First-principles data

## TiCoNiAl2 [Pc], 2 + 2 superlattice
DFT-PBEsol results
density of states within about 0.4 eV of the Fermi energy: 0.912 states/eV per atom
spin polarization near the Fermi level: -9.27 %
max. atomic spin moment m_s: 0.736 μB

## rhombohedral Hf2CSe [R3m, no. 160]
DFT-r2SCAN results
density of states within about 0.4 eV of the Fermi energy: 0.141 states/eV per atom

## monoclinic Mg2Co2Ga3 [C2/m, no. 12]
DFT-PBEsol results
density of states within about 0.4 eV of the Fermi energy: 0.592 states/eV per atom

## hexagonal Pd2S [P6_3/mmc, no. 194]
DFT-PBEsol results
mean atomic volume: 15.4 A^3/atom

## tetragonal CaLiGa3 [I-4m2, no. 119]
AM05 results
density of states within about 0.4 eV of the Fermi energy: 0.356 states/eV per atom

## Ag2AlGaO4 [P-3m1], 1 + 1 superlattice
MACE-MPA-0 (machine-learned potential) results
bulk modulus B: 148 GPa

## cubic Mo3Mg [Pm-3n, no. 223]
BLYP results
remark: doubtful: it includes the strain energy of another functional's geometry
enthalpy of formation: 0.20 eV/atom

## hexagonal NbMo2Ru3 [P-6m2, no. 187]
DFT (LDA) results
theoretical bandgap: 0.00 eV